Simulation summary

Formula & System & Theory & Remark & Total electron-impact ionization cross section at 12 eV [Å²] & Total electron-impact ionization cross section at 15 eV [Å²] & Total electron-impact ionization cross section at 20 eV [Å²] & Total electron-impact ionization cross section at 30 eV [Å²] & Total electron-impact ionization cross section at 50 eV [Å²] & Total electron-impact ionization cross section at 70 eV [Å²] \\
\hline
gaseous HfBr4 & name: hafnium tetrabromide & binary-encounter-Bethe (BEB) theory on Hartree-Fock orbitals with an ωB97M-V threshold & not checked against measurements; Hartree-Fock's electronic state may differ from DFT's & 0.483 & 3.32 & 8.53 & 14.4 & 18.3 & 18.7 \\
gaseous HfF4(thf) & name: tetrafluoro(tetrahydrofuran)hafnium & binary-encounter-Bethe (BEB) theory on Hartree-Fock orbitals with an ωB97M-V threshold & not checked against measurements; Hartree-Fock's electronic state may differ from DFT's & 0.0603 & 0.420 & 2.76 & 8.20 & 13.9 & 16.1 \\
gaseous ZnClBr & name: bromochlorozinc & binary-encounter-Bethe (BEB) theory on Hartree-Fock orbitals with an ωB97M-V threshold & not checked against measurements & 0.250 & 1.67 & 4.11 & 7.01 & 9.27 & 9.63 \\
gaseous GeCl2(OH)2 & name: dichlorodihydroxygermane & binary-encounter-Bethe (BEB) theory on Hartree-Fock orbitals with an ωB97M-V threshold & not checked against measurements & 0.00751 & 0.738 & 3.18 & 7.00 & 10.5 & 11.4 \\
gaseous [MgBr2]2 & name: magnesium dibromide dimer & binary-encounter-Bethe (BEB) theory on Hartree-Fock orbitals with an ωB97M-V threshold & not checked against measurements & 1.09 & 4.47 & 10.1 & 16.1 & 20.0 & 20.0 \\
gaseous Al2Cl6 & name: aluminium trichloride dimer & binary-encounter-Bethe (BEB) theory on Hartree-Fock orbitals with an ωB97M-V threshold & not checked against measurements & 0.0351 & 1.63 & 6.97 & 14.4 & 20.3 & 21.5 \\
gaseous EtCOOH & name: propionic acid & binary-encounter-Bethe (BEB) theory on Hartree-Fock orbitals with an ωB97M-V threshold & not checked against measurements & 0.101 & 0.545 & 2.24 & 5.41 & 8.50 & 9.48 \\
gaseous AlH2(OH) & name: dihydrido(hydroxo)aluminium & binary-encounter-Bethe (BEB) theory on Hartree-Fock orbitals with an ωB97M-V threshold & not checked against measurements & 0.126 & 0.713 & 2.04 & 3.82 & 5.13 & 5.38 \\